{"formula": "Hf2GaP", "sg": "P63/mmc", "xc": "LAK", "average DOS within approximately ±0.2 eV of the Fermi level [states/eV per atom]": 0.339}
{"formula": "hexagonal TaNbCN", "sg": "P-6m2", "xc": "r2SCAN", "volumetric mass density [g/cc]": 11.16, "mean nearest-neighbor separation [Å]": 2.225, "lattice parameter a [Å]": 2.998, "c-axis lattice parameter [Å]": 11.46, "mean Nb-site bond distance (CN = 6) [Å]": 2.253}
{"formula": "tetragonal TiNbRu4Al2", "sg": "P4/mmm", "xc": "r2SCAN", "resistivity ρ at 300 K [μΩ·cm]": 21}
{"formula": "Mg3Ag2In", "sg": "P4/mmm", "xc": "SG4", "ΔHf [eV atom⁻¹]": -0.2}
{"formula": "tetragonal NiRuAl2", "sg": "I-4m2", "xc": "r2SCAN+rVV10", "average DOS within approximately ±0.2 eV of the Fermi level [states/eV per atom]": 0.933, "⟨vF⟩ [10⁵ m/s]": 2.358}
{"formula": "Hf3ZrCN3", "sg": "I4mm", "xc": "PET-OMat-S (machine-learned potential)", "cell volume per atom [Å³ per atom]": 12}
{"formula": "InAl7N5As2P", "sg": "Pm", "xc": "HSE06", "harmonic mean of the directional hole effective masses [mₑ]": 0.414, "formation energy referenced to the Pm phases of InAl7N5P3 and InAl7N5As3 [meV atom⁻¹]": 8.631}
{"formula": "tetragonal ZrTaNb2N4", "sg": "P4mm", "xc": "HSE06", "calculated Eg [eV]": 0.0}
{"formula": "rhombohedral Li3MoO3F3", "sg": "R3", "case": "(0001) biaxial strain, ε = +1%", "xc": "PBEsol", "lowest zone-center optical phonon frequency (negative if imaginary) [1/cm]": 149.8, "one-third of the trace of the high-frequency dielectric tensor": 2.978, "n_avg (long-wavelength limit, mean over directions)": 1.726, "ne − no": -0.135}
{"formula": "monoclinic SiSe2O6", "sg": "P21/c", "xc": "PBEsol", "bulk modulus B [GPa]": 48}
{"formula": "cubic RbNbF3", "sg": "Pm-3m", "case": "lattice parameters set to RbVF3 values", "xc": "r2SCAN", "remark": "doubtful: a missing or small moment may come from starting with too little spin, or none", "average DOS within approximately ±0.4 eV of the Fermi level [states/eV per atom]": 0.825}
{"formula": "Ba2SnPbO6", "sg": "C2/m", "case": "+2% uniaxial strain along [100]", "xc": "PBEsol", "strain energy per atom [meV atom⁻¹]": 3.124, "axial stress under uniaxial loading (tensile positive) [GPa]": 3.341}